Simulation summary

ωB97X-D3(BJ) predicts that the gas-phase ligand-exchange TS for Co(CH₂CHCH₂)(CO)₃ + Al(C₂H₅)₃ → Co(C₂H₅)(CO)₃ + Al(CH₂CHCH₂)(C₂H₅)₂ (singlet path, step 1 of 2) has a Co-C distance (bond that the reaction breaks) of 2.00 Å, a Co-C Mayer bond order (bond that the reaction breaks) of 0.98, a Al-C distance (bond that the reaction breaks) of 1.98 Å, a Al-C Mayer bond order (bond that the reaction breaks) of 1.03, a Co-C distance (bond that the reaction forms) of 3.31 Å and a Co-C Mayer bond order (bond that the reaction forms) of 0.04. ωB97X-D3(BJ) gives the transition state of the gas-phase reaction CoCp(CO)2 + SiF(OSiH3)3 → CoF(CO)2 + Si(OSiH3)3(cyclo[CHCHCHCHCH]) (singlet path, step 1 of 2; second reactant: a molecular model of a fluoride; surface modeled: silica) (remark: another of the model's groups binds in the highest saddle, which may lie too low) a Co-C distance (bond that the reaction breaks) of 2.05 Å, a Co-C Mayer bond order (bond that the reaction breaks) of 2.18, a Si-F distance (bond that the reaction breaks) of 1.78 Å, a Si-F Mayer bond order (bond that the reaction breaks) of 0.71, a Co-F distance (bond that the reaction forms) of 2.23 Å and a Co-F Mayer bond order (bond that the reaction forms) of 0.20. ωB97X-D3(BJ) predicts that the transition state of the gas-phase protolysis Co(EtCp)2 + HI → Co(EtCp)I + EtCpH (doublet path, step 1 of 2; EtCpH: 1-ethylcyclopentadiene) has a Co-C distance (bond that the reaction breaks) of 2.07 Å, a Co-C Mayer bond order (bond that the reaction breaks) of 2.13, a H-I distance (bond that the reaction breaks) of 1.95 Å, a H-I Mayer bond order (bond that the reaction breaks) of 0.55, a Co-I distance (bond that the reaction forms) of 3.99 Å and a Co-I Mayer bond order (bond that the reaction forms) of 0.07.